Task: estimate the SCAN+rVV10 result for Sc2Te3 (R-3).
Answer: hole conductivity effective mass (directional harmonic mean) 0.204 mₑ

Q: What does DFT-LDA give for Ti2CrAg(110) surface (P4/mmm) (8.5 Å thin film)?
A: The computed Eg is 0.00 eV.

Q: What does HISS+SOC give for an ultrathin sheet of Sr2SnI6 (C2/m) (1-layer-thick film)?
A: The computed Eg is 3.24 eV.

Task: estimate the DFT-LDA result for TlHfS2F(100) surface (P21/m) (15.0 Å thin film).
Answer: conduction band minimum below the vacuum level 4.78 eV